Computed values

According to HSE06, InGaB3As5 (space group Cm) has a calculated band gap of 0.79 eV.
At the r2SCAN level, BaBi2O6 (space group P-31m) shows a mean electron effective mass of 0.46 electron masses.
At the HSE06 level, In2GeS (space group R-3m) shows a lowest optical phonon at the zone centre (negative if imaginary) of 76.26 cm⁻¹.
At the PBEsol level, SrCaNI (space group R-3m) shows a bulk modulus of 51 GPa.
At the r2SCAN level, Pd7Cd (space group Fm-3m) shows a density of 11.59 g/cm³, a mean distance to the nearest neighbour of 2.790 Å, a lattice constant a of 7.891 Å and a mean distance from the Cd site to its 12 nearest neighbours of 2.790 Å.
According to revTPSS, Hf2ZrAl6 (space group P6/mmm) has a formation energy of -0.38 eV per atom.
At the HSE06 level, indium monofluoride (InF) (space group I4/mmm) shows a calculated band gap of 1.41 eV.
According to PBEsol, LaRu2SiP (space group I4mm) has a resistivity times mean free path, ρλ (along c) of 9.095 10⁻¹⁶ Ω m².
At the r2SCAN level, Hf4PbSiAs6 (space group I-42m) shows a volume of 19.5 Å³ per atom.
At the HSE06 level, Ga4Pb (space group I4/m) shows a volume of 21.0 Å³ per atom.
According to r2SCAN, AuIn (space group P4/nmm) has a mean distance to the nearest neighbour of 2.788 Å, a lattice constant a of 3.955 Å, a lattice constant c of 5.601 Å and a mean distance from the In site to its 10 nearest neighbours of 3.119 Å.
According to r2SCAN+D3(BJ), Sr2AsPS6 (space group R3) has a calculated band gap of 2.82 eV.
At the PBEsol level, GaSiSb (space group P-3m1) (constrained to the GaGeSb lattice) (remark: without LO-TO splitting) shows a highest zone-center phonon frequency of 380 cm⁻¹.
According to HSE06, Ta2MoSi (space group P42/mmc) has a calculated band gap of 0.00 eV.
At the PET-OMat-S (machine-learned potential) level, V8MoWAl2 (space group I4/mmm) shows a volume of 14.2 Å³ per atom.
At the HSEsol level, TiRh2Li (space group P4/mmm) (constrained to the TiRh2Zn lattice) shows a density of states within about 0.2 eV of the Fermi level of 0.334 states/eV per atom and a mean Fermi velocity of 6.928 10⁵ m/s.
At the MS2 level, Ge5C (space group P21) (uniaxial [010] strain of +1.5%) shows a density of states within about 0.4 eV of the Fermi level of 0.251 states/eV per atom.
At the HSE06+D3(BJ) level, In3AsS2Se4 (space group Cm) shows a calculated smallest direct gap of 1.221 eV and a hole mass (harmonic mean over directions) of 0.494 m_e.
According to HSE06, MgTiPtIr (space group F-43m) (remark: doubtful: the cell is unstable against strain in DFT) has an elastic constant C11 of 72.11 GPa, an elastic constant C12 of 257.5 GPa and an elastic constant C44 of 104.2 GPa.
According to r2SCAN+D4, Bi4Se4IBr2Cl (space group Cm) (remark: doubtful: it includes the strain energy of another functional's geometry) has an energy of mixing from Bi2Se2IBr and Bi2Se2BrCl in the Pm structure of 2.720 meV/atom.
According to r2SCAN+rVV10, Ba2IrNi (space group R3m) has a net magnetic moment of 0.17 μB per atom.
At the HSE06 level, ScV2N (space group Cmmm) shows a density of states within about 0.2 eV of the Fermi level of 0.455 states/eV per atom, a mean Fermi velocity of 4.330 10⁵ m/s, a shear modulus (Hill average) of 100.8 GPa, a Young's modulus (Hill average) of 252.3 GPa, a Poisson's ratio (Hill average) of 0.252 and a longitudinal speed of sound in a polycrystal of 7.672 km/s.
According to MACE-MPA-0 (machine-learned potential), Zr4CN3 (space group P2/m) has a lowest optical phonon at the zone centre (negative if imaginary) of 163.4 cm⁻¹.
According to PBEsol, Mg2V2Zr (space group I4/mmm) (remark: not the ground state; doubtful) has a formation energy of 0.36 eV per atom.